Calculations on Cu2Au3 (Fmmm, orthorhombic) with DFT-r2SCAN yield a density of states within about 0.4 eV of the Fermi level of 0.275 states/eV per atom.